First-principles data

formula, space group, system, method, remark, defect formation energy [eV]
FePd6Al, P4/mmm, "neutral Pd-on-Al antisite, 32-atom cell, from the pure elements", SCAN+rVV10, doubtful: it includes the strain energy of another functional's geometry, 2.4